First-principles data

- Mo2W2S7Te (P3m1), +1.6% uniaxial strain along [11-20], other dimensions held: GFN1-xTB (tight binding) electron effective mass 0.56 m_e